Computed values

rev-vdW-DF2 gives Ti(CH3NCH2) adsorbed on Al-terminated γ-TiAl(110) (remark: this method missed its lab check) a formation energy (against Ti(s), CH4(g), NH3(g) and H2(g)) of 1.11 eV.

ωB97X-D3(BJ) gives gaseous TaCl5(AsH3)⁻ (doublet, anion of: (arsine)pentachlorotantalum) a shortest Ta-Cl distance (center to ligand) of 2.358 Å, a longest Ta-Cl distance (center to ligand) of 2.420 Å, a Ta-As distance of 2.684 Å, a smallest As-Ta-Cl angle of 76 degrees, a largest As-Ta-Cl angle of 175 degrees and a smallest Cl-Ta-Cl angle of 89 degrees.

r²SCAN+rVV10 predicts that a free-standing ZrO2 slab (parent phase: antipolar orthorhombic Pbca, orientation: (011), cation layers: 8) (reference cell for hkl: 10.1 × 5.3 × 5.1 Å, adsorbate loading per face: 3 H2O per 74 Å²) (remark: not checked against measurements; sensitive to the arrangement of H) has a mean cation Bader charge in cation layer 7 (counted from the face with the higher vacuum level) of 2.68 e and a mean cation Bader charge in cation layer 8 (counted from the face with the higher vacuum level) of 2.66 e.

DFT-PBEsol gives a calcium self-interstitial in intermetallic Al4Ca (I4/mmm, #139) (remark: the same calculation in r2SCAN missed its lab check on diffusion in compounds; a lower path may exist) a migration barrier (in the basal plane) of 1.16 eV, an activation energy of diffusion, formation plus migration (in the basal plane, stoichiometric crystal at 300 °C) of 4.80 eV, a migration barrier (along c) of 1.16 eV and an activation energy of diffusion, formation plus migration (along c, stoichiometric crystal at 300 °C) of 4.80 eV.